Computed values

tungsten oxytrichloride [Imm2]
functional: an independent-particle absorption spectrum (r²SCAN+D4, shifted to HSE06's gap)
optical absorption edge taken at α = 1 μm⁻¹: 1.61 eV
independent-particle electronic dielectric constant: 5.57
zero-frequency birefringence at the independent-particle level: 0.510
static refractive index in the independent-particle approximation: 2.36
calculated energy of the absorption threshold above the fundamental gap: 0.17 eV

spinel MgSc2Te4
functional: DFT (r2SCAN)
mass per unit volume: 4.67 g cm⁻³
energy above the convex hull of competing phases: 4 meV atom⁻¹
cohesive energy (E_coh): 4.02 eV per atom

ordered Cd0.5Zn0.5Se2C2N2 [I-4]
functional: DFT (r2SCAN)
ε_∞: 3.41
lowest optical phonon frequency at Γ: 42 cm⁻¹
ω_max(Γ) with LO–TO splitting: 2212 cm⁻¹

Ba3PI3 [R3m]
functional: r²SCAN+rVV10
mass per unit volume: 4.38 g cm⁻³
cohesive energy (E_coh): 3.86 eV per atom

CsNa2Cu3As2 [R-3m]
functional: r²SCAN+rVV10 with independent particles and HSE06's gap, at long wavelengths
zero-frequency birefringence at the independent-particle level: 0.415
static refractive index in the independent-particle approximation: 3.06

Ta2O3(SeO4)2 [R-3m]
functional: r²SCAN+rVV10
magnetic moment per atom: 0.00 μB per atom

sodium gallate [I-42d]
functional: DFT (r2SCAN)
maximum thickness-mode coupling k_t² for longitudinal bulk acoustic waves: 9.4 %
piezoelectric charge coefficient d_33 along the direction of its maximum: 16.9 pC/N
e_33,max: 0.96 C/m2
largest thin-film transverse piezoelectric coefficient e31,f: 1.56 C/m2
maximum piezoelectric voltage constant g_33: 190.8 mV m/N
maximum piezoelectric energy-harvesting FOM (e31,f)²/(ε_0ε_r): 30.3 GPa

Y3Pt2 [R-3]
functional: DFT (r2SCAN)
magnetic moment per atom: 0.00 μB per atom